DFT results

* Ga4Sb2SnTe in No. 121, T/K = 600: r2SCAN+rVV10 median mean free path of heat-carrying phonons 90 nm, v_median of heat-carrying phonons 2.1 km s⁻¹, τ_median of heat-conducting phonons 46 ps
* Ga5As3S3 in Pmm2, holes: HSE06+SOC Seebeck coefficient (1e+18 cm⁻³ doping, 300 K) 438 μV/K, Seebeck coefficient (1e+19 cm⁻³ doping, 300 K) 240 μV/K, Seebeck coefficient (1e+20 cm⁻³ doping, 300 K) 60 μV/K
* Na2O3Te in No. 14: HSE06 high-frequency dielectric constant 3.18, refractive index 1.78, Δn 0.114, sub-gap reflectivity R 0.079, electronic part of the polarisability (αel) 8.67 Å³ per formula unit
* CuCdAlTe3 in Cm: r2SCAN+rVV10 and r2SCAN (remark: signs depend on the cell's orientation) piezo constant e31 0.01 C m⁻², piezo constant e32 0.02 C m⁻², piezo constant e33 0.03 C m⁻², piezo constant e35 -0.01 C m⁻²
* CdI2-type Se2Zr, holes: HSE06+SOC Seebeck coefficient (1e+18 cm⁻³ doping, 300 K) 475 μV/K, Seebeck coefficient (1e+19 cm⁻³ doping, 300 K) 282 μV/K, Seebeck coefficient (1e+20 cm⁻³ doping, 300 K) 116 μV/K, Seebeck coefficient (1e+21 cm⁻³ doping, 300 K) 30 μV/K
* CuP2YZn in No. 156: r²SCAN maximum phonon wavenumber 355 cm^-1, maximum ωLO(Γ) 349 cm^-1, average phonon frequency ⟨ω⟩ 193 cm^-1, Debye temperature from the mean phonon frequency 371 K, largest phonon DOS gap 37 cm^-1, zero-point energy (ZPE) 35.9 meV/atom
* Cu2ZnZr in No. 225: r²SCAN per-axis rms displacement of Zr atoms from equilibrium at 0 K 0.038 Å, per-axis rms displacement of Cu atoms from equilibrium at 0 K 0.048 Å, per-axis rms displacement of Zn atoms from equilibrium at 0 K 0.044 Å
* Cu2O2ScSe2Y in No. 99, electrons: r2SCAN+SOC (remark: The undoped crystal's own electrons and holes change the coefficient by 10 μV/K or more up to 10¹⁸ per cm³ at 900 K, and the second set's often at heavier doping and lower temperature too. Those values hang on the gap, and on giving electrons and holes the same relaxation time. r2SCAN usually makes a gap too narrow. HSE06 gives these bands a gap of 2.10 eV) Seebeck coefficient (1e+18 cm⁻³ doping, 600 K) -648 μV/K, Seebeck coefficient (1e+19 cm⁻³ doping, 600 K) -450 μV/K, Seebeck coefficient (1e+20 cm⁻³ doping, 600 K) -253 μV/K, Seebeck coefficient (1e+21 cm⁻³ doping, 600 K) -79 μV/K
* BCu2GaSe4 in No. 82, T/K = 600: r²SCAN frequency ω at which the normalized cumulative κL reaches 50% 37 cm^-1, frequency ω at which the normalized cumulative κL reaches 90% 71 cm^-1
* BiK2LaTe4 in No. 10, T/K = 300: r2SCAN+rVV10 median mean free path of heat-carrying phonons 14 nm, v_median of heat-carrying phonons 1.4 km s⁻¹, τ_median of heat-conducting phonons 9.8 ps
* epsilon-NiIn in P6/mmm: r²SCAN percentage change in lattice constant a for a volume change of 1% 0.33, percent c-axis strain at 1% volumetric strain 0.33
* C4H12O14P2Zn in No. 2: r2SCAN+rVV10 centroid of the Zn-projected phonon DOS 169 cm^-1, centroid of the H-projected phonon DOS 1673 cm^-1, centroid of the C-projected phonon DOS 913 cm^-1, centroid of the P-projected phonon DOS 639 cm^-1, centroid of the O-projected phonon DOS 503 cm^-1
* NdRbSe2 in No. 166, T/K = 300: r2SCAN+rVV10 frequency ω at which the normalized cumulative κL of 100 nm grains reaches 50% 58 cm^-1, frequency ω at which the normalized cumulative κL of 100 nm grains reaches 90% 136 cm^-1
* tetragonal spinel CdMn2O4, T/K = 600: r2SCAN+U frequency ω at which the normalized cumulative κL of 100 nm grains reaches 50% 89 cm^-1, frequency ω at which the normalized cumulative κL of 100 nm grains reaches 90% 403 cm^-1
* NaBa2ReO6 in Fm-3m: r²SCAN calculated SOC-corrected minimum direct gap 2.38 eV
* hexagonal antiperovskite Ba3BiN, Ba 3d core level, reference: barium, in space group 229: r²SCAN core-level binding energy referenced to the VBM 779.59 eV, core-level shift (CLS) -0.91 eV, initial-state shift -1.63 eV, final-state contribution to the core-level shift 0.72 eV